DFT results

Calculations on the Mg4ZnO5 (001) surface in No. 87 with DFT (r2SCAN) yield a surface energy of 1.04 J/m^2.

With DFT (r2SCAN), we obtain for the Y2Si (001) surface in No. 62 a surface energy of 1.10 J/m^2.